First-principles data

Crystal; Symmetry; Functional; ωLO,max [1/cm]
tetragonal Ba2CrO3F; P4/nmm; r2SCAN+U and HSE06; 643
tetragonal Ba3FeSbO7; I4mm; r2SCAN+U and HSE06; 716
rhombohedral Mn3WO6; R-3; r2SCAN+U and HSE06; 744
monoclinic ZrSnS4; C2/m; r2SCAN and r2SCAN+rVV10; 352
monoclinic Cs2S2O3·H2O; C2/m; r2SCAN; 3535
CsRb2PdF5; P4/mbm; r2SCAN; 564
rhombohedral Sr6YAl(BO3)6; R-3; r2SCAN; 1355
trigonal Ba3TiSn2O9; P-3m1; r2SCAN; 752
monoclinic CuSi2P3; Cc; r2SCAN; 535
C14H8N2O6U; P-1; r2SCAN and r2SCAN+rVV10; 3207
LaIrO3; Pnma; r2SCAN; 622
monoclinic calcium gallate; -; r2SCAN; 786